formula	symmetry	system	theory	remark	result
F-terminated amorphous SiO2 (4.1 F nm⁻²)	-	O atom (bonded to P, and to Si of the surface) of intact adsorbed BuPO3H2, 0.69 nm⁻² coverage	HSE06 ΔSCF on r2SCAN+rVV10 geometries	its lab check passed, but had no case like this; one small patch, and a learned potential made the glass; the surface is metastable, as it has a lower form	core-level O 1s binding energy (from the vacuum level of the adsorbate-free surface, calibrated to one measured line) 539.36 eV; core-level O 1s binding-energy shift (relative to the substrate's own line) 0.56 eV
loss of one H atom from adsorbed CH3CH2OH to the Mo(110) surface, leaving CH3CH2O* and H*, at a chlorine precoverage of 8.9 atoms per nm²	-	supercell area of 1.12 nm²	harmonic transition-state theory on RPBE//rev-vdW-DF2	the reactant is unbound in this method, so this means little	log10 of the forward rate constant in s⁻¹ (200 °C) -6.0; log10 of the forward rate constant in s⁻¹ (300 °C) -3.1; log10 of the forward rate constant in s⁻¹ (400 °C) -1.1
Rh	Fm-3m	cleavage through a sheet of interstitial C in the (111) plane, 4.0 C per nm² or 1 per 4 primitive cells of the plane, neutral cell, cut between atomic planes 2.19 Å apart	PBEsol on rescaled r2SCAN geometries	not checked against measurements; may be of another magnetic state	change in the rigid work of separation per C atom (from the pure crystal's) -0.30 eV; peak traction (in rigid separation, estimated at r2SCAN's peak opening) 38.6 GPa; relative change in the peak traction (from the pure crystal's, estimated at r2SCAN's peak opening) 2.1 %
amorphous InGaZnO_x (In/Ga/Zn molar ratio 2/1/2)	-	O atom (bonded to 2 In and 1 Zn; to 2 In, 1 Ga and 1 Zn without the defect; 3.10 Å from the defect) at interstitial H (charge +1; as a hydroxyl; nearest metals Zn at 2.5 Å, In at 2.7 Å, Zn at 2.7 Å, In at 2.8 Å and In at 3.5 Å)	LAK on r2SCAN geometries	such values missed their lab check; a learned potential made the glass; includes a lasting rearrangement of the glass; the sign means little, as η is near 1	quadrupole coupling C_Q of ¹⁷O -3.24 MHz
reaction of Si(OH)2F–OSiH3 (model compound for SiO2) with H3PO4 and the H3O⁺ ion that cleaves the Si–O linkage in water	-	with 3 extra waters treated explicitly, 1 mol L⁻¹ preassembled etchant, via an associative path other than the lowest path identified	ωB97M-V/SMD//B3LYP-D4	this method missed its lab check	Gibbs energy barrier at 25 °C (largest rise from the reactants or any minimum reached first) 79.3 kJ/mol
transition state for F diffusion into Si-terminated NiSi2(111)	-	5.9 F/nm² (3/cell), weakest-bound adatom, surface ↔ subsurface (≤ 2.58 Å deep), most stable site of each, rest on the surface	rev-vdW-DF2	a whole plane shifted sideways, so it may depend on the slab's size; the saddle leads to a state with another adatom moved	vibrational frequency of F in the fixed host (lower of two modes across the path) 274 cm⁻¹; vibrational frequency of F in the fixed host (higher of two modes across the path) 426 cm⁻¹
hydroxylated hexagonal La2O3(0001) (10.0 OH/nm²)	-	C atom (in C8H20N2OTa; bonded to N and 3 C) of the adsorbed product of the step O-Ta(NtBu)(NEt2)2* + H2O → O-Ta(NtBu)(NEt2)(OH)* + HNEt2 (earlier: Ta(NtBu)(NEt2)3 binds at O-H and loses NEt2 as HNEt2), 0.83 nm⁻² coverage	r2SCAN on r2SCAN+rVV10 geometries	one of several forms of this termination; the surface is metastable, as it has a lower form; the product may have lower forms; a little less sure, as it converged slowly	Bader charge of C (with the core hole, counting its charge) -0.62 e; adsorbate's gain of Bader electrons with the core hole (which overstates the charge transfer) 0.15
amorphous InGaZnO_x (In/Ga/Zn molar ratio 2/1/3)	-	Zn atom (bonded to 4 O; 3.25 Å from the defect) at interstitial H (charge +1; as a hydroxyl; nearest metals In at 2.5 Å, Zn at 2.6 Å, In at 2.6 Å, Zn at 2.7 Å and Zn at 2.8 Å)	r²SCAN	not checked against measurements; a learned potential made the glass; without the cell's charged background, about 0.2 eV higher per unit of positive charge; with the core hole its sign may differ	initial-state Zn 1s binding-energy shift (relative to its element's mean in the defect-free film) 0.18 eV; initial-state Zn 1s binding-energy shift (relative to the same atom without the defect) 0.02 eV
uncovered (111) face of platinum	-	Si atom (in C6H14NSi; bonded to N, and to 3 Pt of the surface) of reacted SiH3(NiPr2) (split into C6H14NSi (on Pt) and 3 × H (on Pt)), 0.94 nm⁻² coverage	PBEsol ΔSCF on r2SCAN+rVV10 geometries	not checked against measurements; other products may be lower	core-level Si 2p3/2 binding-energy shift (relative to Si bonded to 3 H and N in gaseous SiH3(NiPr2), after adding the adsorbate-free surface's work function) -0.72 eV
Zr diffusion along the coincidence-site-lattice interface between Cu(111) and Ta-terminated WC-structured TaN(0001)	-	4:3 surface unit cells, twist angle 30°, in-plane strain in TaN of -0.6% and -0.6%	GGA-PBEsol	the same calculation in r2SCAN missed its lab check; an idealized interface	energy of the substitutional Zr above the most stable state of Zr there 0.00 eV; energy of the pair of substitutional Zr and a vacancy on Cu sites above the most stable state of Zr there 0.15 eV
P63mc phase of InN incorporating 2.0×10²¹ O atoms per cm³ in place of 6.25% of its N atoms	-	periodically repeated neutral dopants, lattice constants fixed at the undoped r2SCAN values, no SOC	HSE06 on r2SCAN geometries	this method missed its lab check	optical effective mass along c (undoped host with as many electrons in rigid bands) 0.496 m_e; optical effective mass perpendicular to c (undoped host with as many electrons in rigid bands) 0.536 m_e
amorphous Ga-Zn oxide (Ga:Zn = 5:1)	-	Ga atom (with a share of the trapped electrons; neighbours O at 1.86, 1.91 and 1.93 Å; nearest metal Ga at 2.54 Å; 3.04 Å from the defect) at interstitial H (charge -1; as a hydroxyl; nearest metals Ga at 2.3 Å, Ga at 2.3 Å, Zn at 3.0 Å, Ga at 3.0 Å and Ga at 3.1 Å)	LAK ΔSCF on r2SCAN geometries	not checked against measurements; a learned potential made the glass; the structure isn't a minimum in HSE06; metals trap two of the electrons; without the cell's charged background, about 0.2 eV higher per unit of positive charge	core-level Ga 2p binding-energy shift (relative to its element's mean in the defect-free film) -0.52 eV
otherwise H-covered Si(110)	-	those unreacted Si-H bonds that were held in place (9 per cell) around the step SiH3CH3(g) → SiH2CH3* + H* (at two bonded surface atoms (bare Si and bare Si)), 1.3 nm² cell	finite-field PBEsol	not checked against measurements; each bond is taken as a local mode	summed infrared intensity of their stretches (before the step, field normal to the surface) 67 km/mol
regular Si-Si bond with added S near the interface of Si4O5N2 on Si(001)	-	in the amorphous Si4O5N2, 0.1 Å away from interface 2	HISS	one site in one model; a lower state of another sort isn't counted; the passivant doesn't stay bonded at the defect; includes a wider rearrangement of the stack; not checked against measurements	passivation reaction energy (negative if exothermic) exchanging atoms with orthorhombic S8 (Fermi level at mid-gap of Si) -0.83 eV; passivation reaction energy (negative if exothermic) from H2S, releasing H2 (Fermi level at mid-gap of Si) -0.33 eV
a single Zn adatom on bare β-Si3N4(0001)	-	-	r2SCAN+rVV10	the surface is metastable, as it has a lower form	distance to the nearest N atom (at the easiest hop's saddle) 2.12 Å; height above the clean surface's outermost atom (at the easiest hop's saddle) 0.65 Å; Bader charge (at the easiest hop's saddle) 0.74 e; magnitude of its Hirshfeld spin moment (at the easiest hop's saddle) 0.52 μB
α-alumina	#167	Al(i), total magnetic moment 1 μB for q = 0 and 0 μB for q = -1, metastable configuration at q = -1	HSE	-	transition level above valence band (0/-1) 7.43 eV; transition level below conduction band (0/-1) 0.69 eV